DFT results

With DFT-PBEsol, we obtain for a Hf2PdSi2(100) slab (Immm) (slab thickness = 5.7 Å) a surface energy per unit area of 2.37 J/m2.
Calculations on an orthorhombic lanthanum tantalate(110) slab (slab thickness = 7.6 Å) with PET-OMAD-S (machine-learned potential) yield a surface energy per unit area of 0.64 J/m2.
With WC, we obtain for an In2SnSe(110) slab (I-42d) (slab thickness = 6.7 Å) (remark: doubtful: it includes the strain energy of another functional's geometry) a surface energy per unit area of 0.43 J/m2.
Calculations on the (11-20) surface of HgZn2S3 (R3m) (5.8 Å film) with SevenNet-0 (machine-learned potential) yield a surface energy per unit area of 0.28 J/m2.